Calculated properties

At the PET-MAD-S 1.6 (machine-learned potential) level, A15 V3Au (Pm-3n) shows a minimum optical phonon frequency ω_min at the Γ point (imaginary modes negative) of 77.72 cm⁻¹.

According to DFT-HSE06, Ti8In (I4/mmm) has a minimum optical phonon frequency ω_min at the Γ point (imaginary modes negative) of 104.4 cm⁻¹.

According to DFT-HSE06, AgPdH3 (P6_3/mmc) has a minimum optical phonon frequency ω_min at the Γ point (imaginary modes negative) of -452.1 cm⁻¹.

At the vdW-DF3-opt1 level, InGaSeTe (P3m1) shows a minimum optical phonon frequency ω_min at the Γ point (imaginary modes negative) of 18.38 cm⁻¹.

According to DFT-PBEsol, Mo2Cr3Fe (R-3m) (+1.5% uniaxial strain along [11-20]) has a minimum optical phonon frequency ω_min at the Γ point (imaginary modes negative) of 125.2 cm⁻¹.

At the DFT-PBEsol level, MgCd3Zn2O6 (P3m1) shows a minimum optical phonon frequency ω_min at the Γ point (imaginary modes negative) of 28.84 cm⁻¹, an average κ_L at 300 K of 7.599 W/(m K), a κ_ph(300 K) perpendicular to the c axis of 9.814 W/(m K) and a mean phonon thermal conductivity κ_ph at 300 K, excluding phonon-isotope scattering of 7.914 W/(m K).

At the DFT-PBEsol level, NaTaAs2 (I-42d) shows a minimum optical phonon frequency ω_min at the Γ point (imaginary modes negative) of 30.19 cm⁻¹.

At the DFT-r2SCAN level, Cd2Zn2S3Te (P3m1) shows a minimum optical phonon frequency ω_min at the Γ point (imaginary modes negative) of 28.31 cm⁻¹, an average κ_L at 300 K of 3.323 W/(m K), a κ_ph(300 K) perpendicular to the c axis of 3.782 W/(m K) and a mean phonon thermal conductivity κ_ph at 300 K, excluding phonon-isotope scattering of 3.385 W/(m K).

According to PET-OMAD-S (machine-learned potential), Mg4AlSn (P4/mmm) has a minimum optical phonon frequency ω_min at the Γ point (imaginary modes negative) of 82.36 cm⁻¹.

At the PBEsol+SOC level, HfIr (P4/mmm) (same cell size and shape as NbIr) shows a minimum optical phonon frequency ω_min at the Γ point (imaginary modes negative) of 128.8 cm⁻¹.

According to PET-OMat-S (machine-learned potential), L12 MnNi3 (Pm-3m) (-1% uniaxial strain along [110]) has a minimum optical phonon frequency ω_min at the Γ point (imaginary modes negative) of 210.8 cm⁻¹.

According to r2SCAN+D3(BJ), CdI2-type SnSe2 ([11-20]–[1-100] shear strain: +4.5%) has a minimum optical phonon frequency ω_min at the Γ point (imaginary modes negative) of 120.5 cm⁻¹.